{"formula": "BaCa2Mg", "sg": "P4/mmm", "case": "point defect Cu_Mg, site fraction 1/8", "xc": "WC", "average DOS within approximately ±0.4 eV of the Fermi level [states/eV per atom]": 1.149}
{"formula": "Hf2Se3Te", "sg": "P3m1", "case": "As substituting for Te (site 1 of 2), 1 in 8", "xc": "SG4", "average DOS within approximately ±0.4 eV of the Fermi level [states/eV per atom]": 0.191}
{"formula": "GaMgPt5", "sg": "P4/mmm", "xc": "N12", "average DOS within approximately ±0.4 eV of the Fermi level [states/eV per atom]": 0.760}
{"formula": "AlB8Mg3", "sg": "P6/mmm", "xc": "mBEEF", "average DOS within approximately ±0.4 eV of the Fermi level [states/eV per atom]": 0.170}